Relaxed structures from a DFT study of the aqueous cleavage of the Si-O bond of SiH(SiH3)2-OH (a cluster model of silicon) by water; 3 further explicit waters

They can include metastable forms and fragments. Learned potentials proposed many of the starting structures.

The reactants' complex (16 H, 5 O and 3 Si atoms, singlet), relaxed in B3LYP-D4 in a continuum of water:
24
pbc="F F F"
Si -2.325 -1.439 1.217
Si -0.008 -1.654 0.875
Si 1.142 -0.058 2.168
O 0.307 -1.483 -0.755
O 2.489 -0.156 -1.42
O -1.457 -0.075 -2.309
O 1.628 2.364 -0.931
O -1.085 2.115 -0.708
H -2.757 -0.033 1
H -2.65 -1.821 2.617
H -3.096 -2.315 0.294
H 0.413 -3.012 1.328
H 0.648 1.314 1.881
H 2.608 -0.094 1.918
H 0.904 -0.35 3.608
H 1.165 -1.029 -1.013
H 3.231 -0.331 -0.821
H 2.229 0.788 -1.246
H -0.86 -0.679 -1.806
H -2.325 -0.506 -2.303
H 0.642 2.303 -0.849
H 1.784 2.972 -1.669
H -1.31 1.333 -1.271
H -1.317 1.846 0.194

An intermediate (16 H, 5 O and 3 Si atoms, singlet), relaxed in B3LYP-D4 in a continuum of water:
24
pbc="F F F"
Si -0.724 -2.173 1.769
Si 0.575 -0.979 0.204
Si 2.725 -0.383 0.972
O 0.049 -0.688 -1.435
O -0.195 0.653 0.552
O -2.723 1.113 -0.245
O 0.349 2.777 -1.009
O -1.234 1.241 -2.354
H -1.855 -2.872 1.084
H 0.098 -3.246 2.406
H -1.347 -1.391 2.881
H 1.167 -2.34 -0.299
H 2.827 0.786 1.898
H 3.619 -0.064 -0.184
H 3.356 -1.542 1.672
H 0.285 -1.412 -2.032
H -0.091 0.885 1.487
H -0.624 1.984 -2.016
H -3.272 0.317 -0.17
H -1.854 0.883 0.188
H 0.284 2.036 -0.343
H 1.273 2.787 -1.302
H -1.996 1.241 -1.677
H -0.694 0.385 -2.048

An intermediate (16 H, 5 O and 3 Si atoms, singlet), relaxed in B3LYP-D4 in a continuum of water:
24
pbc="F F F"
Si 2.3 -0.026 2.115
Si 0.668 -0.402 0.456
Si -0.137 -2.607 0.294
O 0.267 0.906 -0.766
O -3.197 -0.083 0.271
O -2.074 1.938 -1.148
O 1.535 1.097 -3.053
O -0.751 0.167 1.361
H 1.828 0.123 3.523
H 3.093 1.204 1.811
H 3.276 -1.157 2.096
H 1.795 -0.734 -0.559
H -0.759 -2.837 -1.045
H 1.019 -3.549 0.379
H -1.143 -3.051 1.303
H 0.777 0.95 -1.634
H -3.88 0.089 0.936
H -2.333 -0.065 0.765
H -2.651 1.294 -0.661
H -0.647 1.347 -0.87
H 1.464 0.28 -3.573
H 2.49 1.223 -2.926
H -0.736 1.101 1.627
H -2.205 2.79 -0.703

An intermediate (16 H, 5 O and 3 Si atoms, singlet), relaxed in B3LYP-D4 in a continuum of water:
24
pbc="F F F"
Si -1.369 -2.828 -0.103
Si -0.673 -0.578 -0.198
Si -1.655 0.734 -1.887
O 0.837 -0.813 -1.104
O 0.377 0.108 1.141
O -0.686 1.236 3.257
O 2.719 1.153 0.774
O 2.249 1.332 -1.893
H -0.777 -3.771 -1.098
H -1.09 -3.416 1.243
H -2.852 -2.882 -0.274
H -1.824 -0.194 0.771
H -3.118 0.441 -1.929
H -1.133 0.577 -3.276
H -1.534 2.187 -1.557
H 1.503 -1.378 -0.678
H -0.06 0.528 1.946
H 1.311 0.497 1
H -0.76 0.608 3.993
H -1.598 1.523 3.087
H 2.771 2.016 1.213
H 2.699 1.347 -0.198
H 2.944 1.065 -2.513
H 1.718 0.508 -1.717
